Calculated properties

La2Ni2Ga (No. 65), (100)-oriented surface, 7.9 Å thick by r²SCAN -> average nearest-neighbor distance 2.514 Å, vertical distance between the film's topmost and bottommost nuclei 6.350 Å, shortest interatomic distance 2.388 Å
Sc4Bi2O (I4/mmm), (100) surface, 8.6 Å film by PBEsol -> average nearest-neighbor distance 2.487 Å, vertical distance between the film's topmost and bottommost nuclei 7.046 Å, shortest interatomic distance 2.089 Å
In4P3As (P3m1), (11-20) surface, 10.5 Å film by HSE06 -> average nearest-neighbor distance 2.540 Å, vertical distance between the film's topmost and bottommost nuclei 9.099 Å, shortest interatomic distance 2.484 Å
TiV5 (Cmmm), (100) surface, 4.3 Å film by r²SCAN -> average nearest-neighbor distance 2.399 Å, vertical distance between the film's topmost and bottommost nuclei 2.209 Å, shortest interatomic distance 2.333 Å
PdSe (No. 131), (101)-oriented surface, 6.3 Å thick by r²SCAN -> average nearest-neighbor distance 2.382 Å, vertical distance between the film's topmost and bottommost nuclei 4.524 Å, shortest interatomic distance 2.350 Å
Cr2AlC (No. 160), (11-20)-oriented surface, 7.0 Å thick by PBEsol -> average nearest-neighbor distance 2.064 Å, vertical distance between the film's topmost and bottommost nuclei 5.705 Å, shortest interatomic distance 1.871 Å
Zr5Fe4Rh (No. 123), (110)-oriented surface, 6.7 Å thick by r²SCAN -> average nearest-neighbor distance 2.732 Å, vertical distance between the film's topmost and bottommost nuclei 4.708 Å, shortest interatomic distance 2.665 Å
Li2UBr6 (No. 12), (110)-oriented surface, 11.3 Å thick by PBEsol -> average nearest-neighbor distance 2.640 Å, vertical distance between the film's topmost and bottommost nuclei 10.02 Å, shortest interatomic distance 2.570 Å
Ba2CuP2O8 (C2/m), (001) surface, 19.8 Å film by HSE06 (remark: not the ground state) -> average nearest-neighbor distance 1.733 Å, vertical distance between the film's topmost and bottommost nuclei 17.83 Å, shortest interatomic distance 1.506 Å
TiS3 (No. 63), 2D sheet, 1L by HSE06+D3 -> average nearest-neighbor distance 2.227 Å, thickness between the outermost atoms 5.633 Å, a 3.379 Å, length of lattice vector b 4.962 Å
GeTe2 (No. 122), (110)-oriented surface, 20.5 Å thick by PBEsol -> average nearest-neighbor distance 2.631 Å, vertical distance between the film's topmost and bottommost nuclei 19.24 Å, shortest interatomic distance 2.599 Å
KCdSbCl6 (No. 149), (11-20)-oriented surface, 6.8 Å thick by r²SCAN -> average nearest-neighbor distance 2.514 Å, vertical distance between the film's topmost and bottommost nuclei 5.912 Å, shortest interatomic distance 2.384 Å
V5W2Cr (No. 139), (100)-oriented surface, 10.6 Å thick by r²SCAN -> average nearest-neighbor distance 2.523 Å, vertical distance between the film's topmost and bottommost nuclei 8.477 Å, shortest interatomic distance 2.396 Å
InGaSe3 (No. 36), 2D sheet, 1L by r²SCAN+D3(BJ) -> average nearest-neighbor distance 2.460 Å, thickness between the outermost atoms 7.541 Å, a 3.918 Å, length of lattice vector b 6.462 Å
ThCo2P2 (No. 129), (100)-oriented surface, 4.0 Å thick by PBEsol -> average nearest-neighbor distance 2.270 Å, vertical distance between the film's topmost and bottommost nuclei 2.919 Å, shortest interatomic distance 2.199 Å
Mg4RhCu (I422), (100) surface, 6.3 Å film by r²SCAN -> average nearest-neighbor distance 2.598 Å, vertical distance between the film's topmost and bottommost nuclei 5.173 Å, shortest interatomic distance 2.577 Å
Sc5Au4In (No. 123), (101)-oriented surface, 13.2 Å thick by r²SCAN -> average nearest-neighbor distance 2.850 Å, vertical distance between the film's topmost and bottommost nuclei 12.24 Å, shortest interatomic distance 2.724 Å
ordered Sn0.5Ge0.5O2 (No. 12), (001)-oriented surface, 14.8 Å thick by HSE06 -> average nearest-neighbor distance 1.912 Å, vertical distance between the film's topmost and bottommost nuclei 14.20 Å, shortest interatomic distance 1.830 Å
PdCu2 (No. 139), (001)-oriented surface, 4.5 Å thick by r²SCAN -> average nearest-neighbor distance 2.542 Å, vertical distance between the film's topmost and bottommost nuclei 2.964 Å, shortest interatomic distance 2.542 Å
RbLiHgF6 (No. 149), (11-20)-oriented surface, 10.8 Å thick by PBEsol -> average nearest-neighbor distance 1.988 Å, vertical distance between the film's topmost and bottommost nuclei 11.15 Å, shortest interatomic distance 1.759 Å
Nb2Co7, (001)-oriented film, about 12 Å thick, with ruthenium in place of the outermost cobalt by PBEsol -> average nearest-neighbor distance 2.410 Å, thickness between the outermost atoms 10.11 Å, nearest-neighbour distance from a substitution site to the rest of the slab 2.485 Å
BaAu2AgGa (No. 119), (100)-oriented surface, 6.7 Å thick by r²SCAN -> average nearest-neighbor distance 2.808 Å, vertical distance between the film's topmost and bottommost nuclei 4.635 Å, shortest interatomic distance 2.617 Å
BaLa2Zn3 (No. 123), (110)-oriented surface, 10.7 Å thick by r²SCAN -> average nearest-neighbor distance 3.153 Å, vertical distance between the film's topmost and bottommost nuclei 8.963 Å, shortest interatomic distance 2.975 Å
cubic HgF2, (110)-oriented surface, 9.8 Å thick by HSE06 -> average nearest-neighbor distance 2.368 Å, vertical distance between the film's topmost and bottommost nuclei 7.908 Å, shortest interatomic distance 2.349 Å